Computed values

crystal, system, method, remark, I_IR per cell (E ⊥ surface) [km/mol]
"hydroxylated α-cristobalite SiO2(101) (single silanols, 4.9 OH/nm²)", "band of the O-H stretch of weakly hydrogen-bonded OH bonded to Si (the lower in wavenumber of 2 such; one mode per cell) at the reacting site after the step O-H* + MoCl5 → O-MoCl4* + HCl, simulation cell of 1.6 nm²", r2SCAN+rVV10, not checked against measurements; the product may have lower forms, 160